Calculated properties

Nb3W (Pm-3n) | PET-OMat-S (machine-learned potential) | volume per atom: 18.1 Å³/atom
SrMgAsH (P3m1) | LDA (remark: doubtful: it relaxed to a cell whose proportions differ from the given one's by over 8%) | volume per atom: 18.3 Å³/atom
Mg3Cu3S4Te2 (P3m1) | MS-PBEl | volume per atom: 22.9 Å³/atom
AuIrS2 (R-3m) | PBEsol | lowest Γ-point phonon frequency excluding acoustic modes (imaginary reported as negative): 76.82 cm-1
YGaH6 (R-3m), +1% isotropic strain within the (0001) plane | PET-OMAD-S (machine-learned potential) (remark: without LO-TO splitting) | highest phonon wavenumber at q = 0 (without LO–TO splitting): 1531 cm-1
VCuAs (P4/nmm) | optPBE-vdW | theoretical energy band gap: 0.00 eV
Hf2Nb5 (R-3m) | PBEsol | D(E) averaged from about 0.2 eV below to about 0.2 eV above E_F: 1.528 states/eV per atom | Hill-averaged shear modulus G_H: 33.99 GPa | aggregate Young's modulus Y (VRH): 95.00 GPa | stiffness matrix element C11: 199.2 GPa | stiffness matrix element C12: 141.7 GPa | stiffness matrix element C13: 128.3 GPa
LuInW2O8 (P-3m1) | PBEsol | volume per atom: 18.7 Å³/atom
Mg4Zn3O7 (I4/mmm), -3% isotropic strain within the (001) plane | revPBE0 | theoretical energy band gap: 4.30 eV
YScSn2 (Amm2) | LDA | volume per atom: 24.1 Å³/atom
IrIn2 (C2/m), +4.5% isotropic strain within the (001) plane | r2SCAN | theoretical energy band gap: 0.00 eV
L-Mg2NF | LDA | enthalpy of formation: -1.97 eV/atom
HfIn2Ga (I-4m2) | r2SCAN | theoretical energy band gap: 0.00 eV
BaCaAg2Te2F2 (P4mm) | r2SCAN | theoretical density: 6.187 g/cm^3 | avg. NN distance r_NN: 2.692 Å | length of lattice vector a: 4.338 Å | unit-cell parameter c: 9.790 Å | average distance from the Ca site to its 4 nearest neighbors: 2.435 Å
Rb2K2AuICl2 (P2/m) | PBEsol (remark: doubtful) | m_h* (harmonic average over directions): 1.545 m0
Sc2HfCu (P4/mmm) | HSE12s+SOC | θ_D^el: 311.8 K
CsPSSe2 (Immm) | HSE06 | length of lattice vector a: 7.536 Å | unit-cell parameter b: 9.635 Å | unit-cell parameter c: 9.892 Å | theoretical density: 3.273 g/cm^3 | avg. NN distance r_NN: 2.474 Å
MgLaAu2Zn2 (P-3m1) | r2SCAN | lowest Γ-point phonon frequency excluding acoustic modes (imaginary reported as negative): 56.63 cm-1
WRh2Al (I4/mmm) | PBEsol (remark: doubtful) | basal-plane resistivity due to electron-phonon scattering at 300 K: 60.98 μΩ-cm | c-axis ρ_e-ph at 300 K: 86.33 μΩ-cm | EPC constant λ: 2.536 | electron mean free path at 300 K: 1.993 nm
Mg4Co3PtSb4 (P-43m) | PBEsol | D(E) averaged from about 0.4 eV below to about 0.4 eV above E_F: 0.751 states/eV per atom | Hill-averaged shear modulus G_H: 45.76 GPa | aggregate Young's modulus Y (VRH): 119.1 GPa | highest phonon frequency at q = 0 for the cell used in the calculation: 296.4 cm-1 | mixing enthalpy with respect to F-43m MgCoSb and F-43m MgPtSb: -0.227 meV/atom | Poisson's ratio (Voigt–Reuss–Hill average): 0.301
Cu4TeSe5 (I4/m) | r2SCAN | bulk elastic modulus: 85 GPa
Zn5Se4Te (R3m) | PBEsol | theoretical energy band gap: 0.43 eV
SrBePH (P3m1) | PET-OMAD-S (machine-learned potential) | volume per atom: 14.7 Å³/atom
Ba2BiSbO5 (P21) | vdW-DF3-opt1 | electron effective mass: 0.59 m0
Mg4TeS3 (Cm) | r2SCAN | highest phonon frequency at q = 0 for the cell used in the calculation: 344.5 cm-1 | mixing enthalpy with respect to P63mc MgTe and P63mc MgS: 49.95 meV/atom
cubic antiperovskite Sr3SnO, uniaxial strain ε = -1.6% along [001] | MACE-MPA-0+D3(BJ) (machine-learned potential) | lowest Γ-point phonon frequency excluding acoustic modes (imaginary reported as negative): 76.41 cm-1
CrRu2In (R-3m) | PBEsol (remark: not the ground state) | magnetic moment per atom: 0.00 μB per atom
LiNbCoAl (F-43m) | optPBE-vdW | volume per atom: 13.3 Å³/atom
In5P2As3 (I-4m2) | GFN1-xTB (tight binding) (remark: without LO-TO splitting) | highest phonon wavenumber at q = 0 (without LO–TO splitting): 341 cm-1
LiTiPdGa (F-43m) | PET-OMAD-S (machine-learned potential) | Hill-averaged shear modulus G_H: 50.26 GPa | aggregate Young's modulus Y (VRH): 132.3 GPa | stiffness matrix element C11: 146.3 GPa | stiffness matrix element C12: 106.2 GPa | stiffness matrix element C44: 91.42 GPa | Poisson's ratio (Voigt–Reuss–Hill average): 0.316
La4PAsSb2 (P2/m), uniaxial strain ε = +0.5% along [001] | PET-OMat-S (machine-learned potential) | volume per atom: 31.8 Å³/atom
Cd8SeTe7 (P-42m) | PET-MAD-S 1.6 (machine-learned potential) | volume per atom: 34.4 Å³/atom